cubic spinel zinc gallate, point defect Se_Ga, site fraction 1/8 by PBEsol -> net spin moment of the cell 1 μB, largest spin moment on one atom 0.336 μB
Al1 B1 Ga2 P4 (space group P3m1, #156), point defect P_Al⁰, simulation box of 32 atoms by r2SCAN+rVV10 (remark: doubtful) -> net spin moment of the cell 0.230 μB, largest spin moment on one atom 0.051 μB
MnBiVO₅ (manganese bismuth vanadium oxide) (space group P1, #1), point defect Ag_Mn, site fraction 1/4 by r2SCAN -> net spin moment of the cell 4 μB, largest spin moment on one atom 4.244 μB
ordered WS₀.₅Te₁.₅ (space group P3̄m1, #164), point defect Nb_W (next to 6 Te), with 25% niobium by PBEsol (remark: doubtful: the moment doesn't fit the electron count, so bands are partly filled on this k-mesh) -> net spin moment of the cell 0.651 μB, largest spin moment on one atom 0.444 μB